We ran HSE06-D3(BJ)//r²SCAN+rVV10 on the etch step (*O)3SiF + HF(g) → (*O)2SiF2 + *OH (HF breaking the Si-O back bond) on α-quartz SiO2(10-10) with 7.6 vicinal silanols per nm² (1.31 nm² cell) (remark: not checked against measurements) and found that its E_ads = E(surface + reactant) − E(surface) − E(reactant) is -0.65 eV and its reaction energy from separated reactants to product is -0.30 eV.